Crystal & System & Method & Quadrupole coupling eQVzz/h of ²⁷Al [MHz] & Net spin on the atom (in its Voronoi cell) [electrons] \\
\hline
alpha-Al$_{2}$O$_{3}$ & Fe interstitial defect (Fe$_\text{i}$), charge +3, spin 1/2, about Ci symmetry, nucleus: Al with 6 O at 1.80 to 2.10 Å, 2.85 Å from the atom with the most spin, mean of 2 alike, the higher in isotropic coupling's size of 2 such & PBEsol on HSE06 geometries & -2.96 & 0.003 \\
AlN & Ge substitutional on N (Ge$_\text{N}$), charge +2, spin 3/2, about C3v symmetry, nucleus: Al with 4 N at 1.86 to 1.90 Å, 4.9 Å from the atom with the most spin, mean of 6 alike & r2SCAN on HSE06 geometries & -3.68 & 0.007 \\